three-step thermal Ir ALD (Ir(acac)3 → O2 → H2) on Ir(211), doses: 10 Pa for 2 s then 100 Pa for 10 s then 100 Pa for 10 s, with 5 s purges, acac: acetylacetonate by a mean-field microkinetic model on r²SCAN+rVV10//rev-vdW-DF2 (worse than guessing on published processes) (remark: this model missed its lab check; every site acts as a step edge in the model; the model has no sink for the precursor's carbon, so any that stays limits growth) => onset temperature of the ALD window in a scan from 50 to 400 °C 125 °C
rhombohedral LaAlO3 [R-3c], vanadium (V, which isn't a vacancy) on Al's site by DD-RSH-CAM => minimum V–O interatomic distance in charge state -1 2.04 angstrom, displacement of V from the lattice site in charge state -1 0.00 angstrom
cubic diamond (carbon), O_C-V_C complex, spin magnetic moments of 2 and 3 μB in charge states 0 and -1, respectively by HSE06 hybrid DFT (remark: the spin is unsure; such values missed their lab check) => E(q = 0, Req of q = -1) − E(q = 0, Req of q = 0) 0.97 eV, dimensionless Huang–Rhys coupling constant S for the defect relaxing in charge state 0 from its charge -1 geometry 12, effective vibrational energy ħΩ of the charge 0 state along the 0/-1 configuration coordinate 83 meV, E(q = -1, Req of q = 0) − E(q = -1, Req of q = -1) 1.41 eV, dimensionless Huang–Rhys coupling constant S for the defect relaxing in charge state -1 from its charge 0 geometry 18, effective vibrational energy ħΩ of the charge -1 state along the 0/-1 configuration coordinate 78 meV
the reaction HCOOH* → HCO* + OH* on Ru(10-15) precovered with 1.8 (Cp) per nm², 1.69 nm² cell by rev-vdW-DF2 (remark: not checked against measurements) => ΔrE for separately adsorbed species -1.18 eV
anatase TiO2 [I41/amd], Cr on Ti's site, charge 0, spin 1, about C2v symmetry by HSE06 hybrid DFT => total chromium spin population 2.00 electrons, total oxygen spin population -0.06 electrons, total titanium spin population 0.05 electrons
B_i in amorphous W39Si23N38, initially placed in the largest voids and relaxed, averaged over sites by PBEsol on r²SCAN geometries (remark: not checked against measurements; a learned potential made the glass) => E_sol vs. bulk B -0.16 eV
Al2O3/Al0.25Ga0.75N(0001) interface, O atom (bonded to 4 Al at 1.89 to 2.03 Å; 2.3 Å from the defect's centre; 3.1 Å into the amorphous Al2O3 from the interface at the N face (000-1) of Al0.25Ga0.75N) at an O vacancy (charge +2; 1.7 Å into the amorphous Al2O3 from the interface at the N face (000-1) of Al0.25Ga0.75N) in a stack by PBEsol ΔSCF on HSE06 geometries (remark: atoms' shifts narrowly missed their lab check; one small model of the interface; the glass has partly ordered; includes a wider rearrangement of the stack) => O 1s core-level shift relative to the same atom in the defect-free structure 1.68 eV, O 1s core-level shift in the initial-state approximation, with respect to the same atom in the absence of the defect 1.92 eV, O 1s ΔBE, final-state part (with defect minus without, same atom) -0.24 eV
Co(0001) (clean), band of the Mo-F stretch of F bonded to Mo (one mode per cell) at the reacting site after the step MoF6 → MoF5* + F*, slab model with a cell area of 0.8 nm² by r²SCAN+rVV10 (remark: not checked against measurements; the product may have lower forms) => out-of-plane IR intensity per cell 84 km/mol
Si0.5Ge0.5(100) with Si–OH and Ge–H on each Si–Ge dimer, placed on alternate sides of the dimer row, reaction O-H* + AlMe3 → O-AlMe2* + CH4 (first ligand exchange), 1.22 nm² simulation cell by transition-state theory on ωB97M-V//r²SCAN+rVV10 with a CCSD(T) cluster correction (remark: r2SCAN+rVV10 missed its lab check on barriers; one random arrangement of the alloy) => log10 r (r in s⁻¹ per free site), from the gas phase at 1 Torr and 400 °C 4.1, lg(k/s⁻¹), adsorbed state → TS, at 100 °C 4.1, lg(k/s⁻¹), adsorbed state → TS, at 200 °C 6.1, lg(k/s⁻¹), adsorbed state → TS, at 300 °C 7.3, lg(k/s⁻¹), adsorbed state → TS, at 400 °C 8.2
α-cristobalite SiO2(101) with 2.4 OSiMe3 and 2.4 OH per nm², etch step (*O)Si(CH3)3 + HF(g) + H2O(g) → *OH + H2O(g) + SiF(CH3)3(g) (HF breaking the last Si-O back bond, with H2O as the proton's relay), 1.63 nm² cell by transition-state theory on r²SCAN+rVV10 (remark: this method missed its lab check on barriers) => log10 of the rate coefficient in s⁻¹ for crossing the activation barrier from the adsorbed state, 25 °C -16.0, log10 of the rate coefficient in s⁻¹ for crossing the activation barrier from the adsorbed state, 250 °C -4.1, log10 of the rate coefficient in s⁻¹ for crossing the activation barrier from the adsorbed state, 600 °C 2.2
prereaction complex for gas-phase formation of SiHF2N(CH3)2 and H2 from SiH2FN(CH3)2 and HF by protonolysis, S = 0 by PBE0-D3(BJ)//ωB97X-D3(BJ) (remark: not checked against measurements) => H − H(separated reactants) at 298 K -33.1 kJ mol⁻¹
the reaction CH3CCH* → CH3CC* + H* on Al/Cu-terminated θ-CuAl2(101) by optB88-vdW//rev-vdW-DF2 (remark: not checked against measurements) => ΔrE for separately adsorbed species 0.75 eV
adsorbed SiH4 reacting with adsorbed Cl to give adsorbed SiH3 plus adsorbed HCl on the Si-terminated (10-12) surface of TaSi2 precovered with 9.2 Cl per nm², periodic surface cell of 1.53 square nanometres by harmonic transition-state theory on rev-vdW-DF2 (remark: this method missed its lab check on clean surfaces' barriers; the surface itself rearranges; the layer rearranges into a higher form than its reference, and a lower one may exist; the layer has a lower arrangement that the search missed; the barrier may be too high, as the path starts above the reactants' lowest state; may include a further rebuilding of the surface; the layer is metastable; only an estimate, as no saddle converged) => log10 of the reverse reaction rate per site in s⁻¹ at unit coverages and 300 °C -12.7
solid Mn(C14H23)2 (C14H23 has SMILES CC(C)c1cc(C(C)C)c(C(C)C)[cH-]1), molecular crystal, space group P-1, 1 formula unit per primitive cell by r²SCAN-D4//rev-vdW-DF2 (remark: the same calculation in rev-vdW-DF2 missed its lab check on differences between like compounds) => ΔH_sub(298 K) 123.9 kJ mol⁻¹
amorphous multicomponent oxide with In, Ga and Zn cations in a mole ratio of 1:2:1, O atom (neighbours Ga at 1.85 Å (which has 4 O), Ga at 1.95 Å (4 O), Ga at 1.97 Å (4 O); 2.09 Å from the defect) at an O vacancy (charge +2; the missing O was bonded to 2 Ga and 1 Zn; nearest metals Ga at 1.9 Å, Zn at 2.3 Å, Ga at 2.6 Å, Zn at 3.2 Å and Zn at 3.2 Å) by HSE06 on r²SCAN geometries (remark: such values missed their lab check; a learned potential made the glass) => C_Q(¹⁷O) 6.45 MHz, asymmetry parameter η of the electric field gradient tensor 0.06
decomposition of surface-bound CH3OH to surface-bound CH2OH and H on Mo(110) with 1.8 coadsorbed CH2CHCHCH2 per nm², periodic surface cell of 1.12 square nanometres by r²SCAN+rVV10//rev-vdW-DF2 (remark: the same calculation in rev-vdW-DF2 missed its lab check on clean surfaces' barriers; the layer has a lower arrangement that the search missed; any barrier to entering the layer is left out) => apparent activation energy relative to the gas-phase reactant -0.05 eV
HfO2/SiO2/Si(110), Hf atom (bonded to 5 O at 2.00 to 2.07 Å; 2.7 Å from the defect's centre; 2.1 Å into the amorphous HfO2 from the SiO2/HfO2 interface nearest the channel's lower face) at interstitial H (charge +1; 2.4 Å into the amorphous HfO2 from the SiO2/HfO2 interface nearest the channel's lower face) in a stack by HSE06 ΔSCF (remark: atoms' shifts narrowly missed their lab check; one small model of the interface; without the defect, a final state kept from drawing electrons into an empty level; a final state kept from drawing electrons into an empty level; the frozen core made Hf's shifts 21% too large in test molecules) => Hf 4f core-level shift relative to the same atom in the defect-free structure 0.69 eV
free-standing (01-12)-cut membrane of corundum-structured Al2O3 (R-3c) comprising 8 cationic layers, indexing cell: 4.8 × 4.8 × 13.0 Å, surface substitution: O → 2 Cl, count on each face: 1 per 24 Å² cell by r²SCAN+rVV10 (remark: not checked against measurements) => mean cation q_Bader (cation layer 1 from the surface, two-face average) 2.49 e, mean cation q_Bader (cation layer 2 from the surface, two-face average) 2.50 e, mean cation q_Bader (cation layer 3 from the surface, two-face average) 2.52 e, mean cation q_Bader (cation layer 4 from the surface, two-face average) 2.52 e
reaction Si3H8* → SiH3SiH2SiH2* + H* on Si-terminated NiSi2(111) precovered with 7.8 CO per nm², periodic surface cell of 1.15 square nanometres by rev-vdW-DF2 (remark: this method missed its lab check on clean surfaces' barriers; the surface itself rearranges; the layer rearranges into a lower form than its reference; an adsorbed state may be short-lived; the layer has a lower arrangement that the search missed; counts from the reactant's rearranged layer; the top may be too high, as its layer is in a higher form than the reactant's; the layer is metastable) => intrinsic activation energy of the surface step, from the adsorbed reactant 0.72 eV
W(110) (clean surface), F atom (in F3W; bonded to W) of the adsorbed product of the step WF4* → WF3* + F* (earlier: WF6 dissociates at its bond to F, then the fragment gives F to the face), areal coverage of 0.88 per square nanometer by RPBE ΔSCF on r²SCAN+rVV10 geometries (remark: not checked against measurements; the product may have lower forms) => BE(F 1s) + Φ(adsorbate-free surface) − BE(F 1s, F bonded to W in WF6 gas) -4.98 eV
bare Ta(110), ordered monolayer of the phosphonic acid C18H39O3P (R-PO(OH)2 → RPO3* + H2, R = octadecyl), 4.35 molecules per nm², 1 per cell by rev-vdW-DF2 (remark: this kind of calculation missed its lab check) => coating thickness t (highest atom of the surface before coating to highest atom of the monolayer, H ignored) 21.4 angstrom
HfO2(-111) (monoclinic, hydroxylated, terminal OH 2.3/nm², bridging OH 2.3/nm²), band of the bend of OH bonded to two Hf (the 3rd highest in wavenumber of 3 such; one mode per cell) at the reacting site before the step O-H* + HfCp2Cl2 → O-Hf(C5H5)2Cl* + HCl, slab model with a cell area of 1.3 nm² by rev-vdW-DF2 (remark: not checked against measurements; other bonds also changed, which the equation doesn't show; less sure, as it couples to atoms that were held) => out-of-plane IR intensity per cell 36 km/mol
amorphous multicomponent oxide with In, Ga and Zn cations in a mole ratio of 3:2:1, nearest metal to an H on metal at an O vacancy holding one H (charge +1) by r²SCAN ΔSCF (remark: not checked against measurements; a learned potential made the glass; without the cell's charged background, about 0.2 eV higher per unit of positive charge; some sites include a lasting rearrangement of the glass) => avg. ΔBE(Ga 2p) (13 Ga sites, vs. mean Ga BE of the defect-free film) 0.11 eV, minimum Ga 2p core-level shift (CLS) across 13 Ga sites, referenced to the mean Ga binding energy in the defect-free film -0.45 eV, Ga 2p core-level shift (CLS) from the mean Ga 2p BE of the defect-free film, maximum across the 13 sites that are Ga 0.46 eV, Ga 2p core-level binding energy shift relative to the Ga average in the defect-free film, averaged over the 7 sites bonded to 3 O and 1 H 0.17 eV, Ga 2p core-level binding energy shift relative to the Ga average in the defect-free film, averaged over the 6 sites bonded to 4 O and 1 H 0.05 eV, avg. ΔBE(In 3d) (10 In sites, vs. mean In BE of the defect-free film) 0.09 eV
SiH3CH3* → CH3* + SiH3* over NiSi(111) terminated by Ni and Si, cyclopentadienyl precoverage 1.9 nm⁻², periodic surface cell of 1.54 square nanometres by harmonic transition-state theory on rev-vdW-DF2 (remark: this method missed its lab check on clean surfaces' barriers; an adsorbed state may be short-lived; only an estimate, as no saddle converged) => log10 kf(200 °C) in s⁻¹ 0.5, log10 kf(300 °C) in s⁻¹ 2.2, log10 kf(400 °C) in s⁻¹ 3.4
monolayer Si2SSe in the SnS structure, Si and S on top, Si and Se at the bottom, energy-minimized from a polar starting model by DFT (PBEsol) (remark: not checked against measurements; another form is lower than the polar one) => lattice constant along the armchair direction 4.323 angstrom, lattice parameter in the zigzag direction 3.528 angstrom, thickness between the outermost atomic planes 2.38 angstrom, off-centre shift of the cations in the armchair direction 0.522 angstrom, change in electrostatic potential from the vacuum below to the vacuum above -0.068 V
Na-Al codoped zincblende ZnO with 4.17% and 4.17% of the cations replaced, respectively, 0 GPa, Zn44Na2Al2O48 quasirandom supercell, single configuration by r²SCAN+rVV10 => ECN of O 3.8, mean bond length around O 1.955 angstrom
Th interface diffusion at the Ir(111) ∥ TaN(0001) CSL interface (WC-type TaN, N termination), surface cell ratio 16:13, misorientation 13.9°, ε1 = 2.7% and ε2 = 2.7% in TaN by r2SCAN meta-GGA (remark: this method missed its lab check; an idealized interface) => Em^[1-21] (Th interstitial/interstitialcy) 3.08 eV
aqueous conversion of [Co(C6H5N3)2(H2O)4]²⁺ (octahedral, quartet, ligand bound by 2 ring N, protonated at ring N ×2) to [Co(C6H5N3)2(H2O)3]²⁺ (trigonal bipyramidal, quartet, ligand bound by 2 ring N, protonated at ring N ×2), balanced by liquid water; ligand, in any protonation state: benzotriazole by r²SCAN-D4/SMD//B3LYP-D4 with no outer waters (remark: not checked against measurements) => change in standard Gibbs free energy at 25 °C 22.2 kJ mol⁻¹
carborundum [F-43m, #216], C vacancy at the Si core of the 90° Shockley partial, Burgers vector 1/6⟨112⟩, line along ⟨110⟩, glide plane (111), core structure: glide set, with the double-period reconstruction, one defect per 12.3 Å of line by HSE06 on r²SCAN geometries (remark: not checked against measurements) => equilibrium charge state q at the dislocation core for EF = E_VBM + Eg/2 2 e, thermodynamically stable defect charge state in bulk, midgap Fermi level 2 e, charge transition level ε(+2/+1) at the dislocation core, relative to the bulk VBM 1.13 eV, charge transition level ε(+1/0) at the dislocation core, relative to the bulk VBM 1.22 eV, charge transition level ε(+2/+1) in the bulk, relative to the VBM 1.75 eV, charge transition level ε(+1/0) in the bulk, relative to the VBM 1.82 eV
zincblende zinc monoselenide, Cl_Se-H_i complex, charge 0, C2v symmetry, atom: the defect's H, with 2 Zn as neighbours by r2SCAN meta-GGA => ωE (stiffest axis, all other atoms clamped) 1617 cm-1, Einstein wavenumber along the intermediate principal axis (all other atoms fixed) 786 cm-1, Einstein wavenumber along the softest principal axis (all other atoms fixed) 611 cm-1
hafnon (hafnium(IV) silicate), La_Hf-V_O complex, charge 0, spin 1/2, about Cs symmetry, nucleus: Hf with 7 O at 2.04 to 2.25 Å, 3.16 Å from the atom with the most spin by HSE06 hybrid DFT (remark: this charge is never the stable one; the isotropic part lacks core polarization) => Hf-177 isotropic HFCC -4.89 MHz, axial part (A∥ − A_iso)/2 of the ¹⁷⁷Hf hyperfine tensor 2.01 MHz
hydroxylated monoclinic ZrO2(001), with 7.5 bridging OH per nm², reaction O-Zr(NMe2)3* + H2O → O-Zr(NMe2)2(OH)* + HNMe2 (co-reactant's ligand exchange; following O-H* + Zr(NMe2)4 → O-Zr(NMe2)3* + HNMe2; the grafted Zr is bonded to two O and one OH of the surface), 1.07 nm² cell by transition-state theory on r²SCAN+rVV10 (remark: this method missed its lab check on barriers; a higher saddle may lie on the way; a lower path may exist; the barrier may be largely the molecule's release from another site) => log10 of the barrier-crossing rate in s⁻¹ per vacant site from the gas phase at 200 °C and 1 Torr 5.0, log10 of the barrier-crossing rate in s⁻¹ per vacant site from the gas phase at 300 °C and 1 Torr 4.5, log10 of the barrier-crossing rate in s⁻¹ per vacant site from the gas phase at 400 °C and 1 Torr 4.1, log10(kf/s⁻¹) at 100 °C starting from the adsorbed pre-reaction complex 4.3, log10(kf/s⁻¹) at 200 °C starting from the adsorbed pre-reaction complex 6.0, log10(kf/s⁻¹) at 300 °C starting from the adsorbed pre-reaction complex 7.1